First-principles data

I1 La1 N1 (space group No. 12) by r²SCAN+rVV10 => mean electron mass 1.60 electron masses
C20H31N8O11V3Zn2 (space group No. 1) by r²SCAN+rVV10 => mean electron mass 6.10 electron masses